1. CH₃OH* → CH₂OH* + H* on Ru(101̄5) precovered with 8.9 O/nm², periodic surface cell of 1.35 square nanometres: optB88-vdW//rev-vdW-DF2 (remark: the same calculation in rev-vdW-DF2 missed its lab check on clean surfaces' barriers; the layer rearranges into a higher form than its reference, and a lower one may exist; the search may have missed a lower arrangement of the layer) E_a from the adsorbed reactant 1.00 eV, reverse barrier height, E_b,rev, from products at infinite separation on the surface 0.37 eV, change in apparent activation energy relative to the clean surface, both measured from the gas phase 0.34 eV
2. the reaction CH3OH* → CH2OH* + H* on Ir(111) precovered with 1.9 hfac per nm², 1.61 nm² cell, hfac: hexafluoroacetylacetonate: RPBE//rev-vdW-DF2 (remark: the reactant is unbound in this method, so this means little) E_a from the adsorbed reactant 0.97 eV
3. the reaction BH2OC(CH3)(CHC(CH3)(O))* → BHOC(CH3)(CHC(CH3)(O))* + H* on Mo(321): optB88-vdW//rev-vdW-DF2 (remark: the same calculation in rev-vdW-DF2 missed its lab check; a lower, chelated state may have been missed) E_a from the adsorbed reactant 0.20 eV
4. CH₃CH₂I* → C₂H₅* + I* on Rh(111) precovered with 9.9 F/nm², periodic surface cell of 1.01 square nanometres: optB88-vdW//rev-vdW-DF2 (remark: the same calculation in rev-vdW-DF2 missed its lab check on clean surfaces' barriers) E_a from the adsorbed reactant 0.41 eV, reverse barrier height, E_b,rev, from products at infinite separation on the surface 0.86 eV, change in apparent activation energy relative to the clean surface, both measured from the gas phase -0.40 eV